First-principles data

When triclinic AuO3Se [P-1] is calculated with rVV10, the G_VRH is 11.24 GPa, the modulus of elasticity (Hill average) is 29.66 GPa and the Voigt-Reuss-Hill Poisson ratio ν_VRH is 0.320.

We ran HSE06 on hexagonal MgMoN2 [P6_3/mmc] (+2% uniaxial strain along [0001]) and found that its computed band gap Eg is 1.43 eV.

When orthorhombic MnO3Sr2 [Immm] (on the lattice of Sr2CuO3) is calculated with optPBE-vdW, the magnetization M is 0.58 μB/atom.

We ran PBEsol on monoclinic CsI2In [C2/c] and found that its lowest ω_opt(Γ) (< 0 if imaginary) is 17.73 1/cm, its one-third of the trace of the high-frequency dielectric tensor is 4.269 and its long-wavelength index of refraction (isotropic average) is 2.066.